## Y<sub>2</sub>NbNi<sub>9</sub> [P4/mmm, #123]
r2SCAN meta-GGA results
L* (CIELAB colour): 82
CIELAB a* (+ red, − green): 1
b* coordinate in CIELAB colour space: -1
CIELAB chroma C*: 1

## CaRhZn [Pnma, #62]
r2SCAN meta-GGA results
L* (CIELAB colour): 79
CIELAB a* (+ red, − green): 0.00
b* coordinate in CIELAB colour space: 1
CIELAB chroma C*: 1

## PtRhO<sub>4</sub> [P2/m, #10]
r2SCAN meta-GGA results
L* (CIELAB colour): 60
CIELAB a* (+ red, − green): 0.00
b* coordinate in CIELAB colour space: -6
CIELAB chroma C*: 6

## Mg<sub>2</sub>Rh<sub>3</sub>In [P4/mmm, #123]
r2SCAN meta-GGA results
L* (CIELAB colour): 79
CIELAB a* (+ red, − green): -2
b* coordinate in CIELAB colour space: 4
CIELAB chroma C*: 4

## Y<sub>3</sub>Pt<sub>3</sub>Al<sub>8</sub> [C2/m, #12]
r2SCAN meta-GGA results
L* (CIELAB colour): 78
CIELAB a* (+ red, − green): 2
b* coordinate in CIELAB colour space: 2
CIELAB chroma C*: 2

## RhIrPt<sub>2</sub> [P4/nmm, #129]
r2SCAN meta-GGA results
L* (CIELAB colour): 91
CIELAB a* (+ red, − green): -1
b* coordinate in CIELAB colour space: 2
CIELAB chroma C*: 2

## NiPtP [Pmn2<sub>1</sub>, #31]
r2SCAN meta-GGA results
L* (CIELAB colour): 76
CIELAB a* (+ red, − green): 2
b* coordinate in CIELAB colour space: 0.00
CIELAB chroma C*: 2

## SrAg<sub>2</sub>In<sub>2</sub> [C2/m, #12]
r2SCAN meta-GGA results
L* (CIELAB colour): 85
CIELAB a* (+ red, − green): 2
b* coordinate in CIELAB colour space: 7
CIELAB chroma C*: 7

## Sc<sub>6</sub>PtAs<sub>2</sub>Se<sub>3</sub> [C2/m, #12]
r2SCAN meta-GGA results
L* (CIELAB colour): 62
CIELAB a* (+ red, − green): -1
b* coordinate in CIELAB colour space: -6
CIELAB chroma C*: 6

## HfRh<sub>2</sub>IrB [P4/mmm, #123]
r2SCAN meta-GGA results
L* (CIELAB colour): 71
CIELAB a* (+ red, − green): 3
b* coordinate in CIELAB colour space: -11
CIELAB chroma C*: 11

## HfNb<sub>5</sub>Mo<sub>4</sub> [P4/mmm, #123]
r2SCAN meta-GGA results
L* (CIELAB colour): 81
CIELAB a* (+ red, − green): 0.00
b* coordinate in CIELAB colour space: 2
CIELAB chroma C*: 2

## Ba<sub>6</sub>PtIn<sub>2</sub>O [Fm-3m, #225]
r2SCAN meta-GGA results
L* (CIELAB colour): 63
CIELAB a* (+ red, − green): 2
b* coordinate in CIELAB colour space: 3
CIELAB chroma C*: 3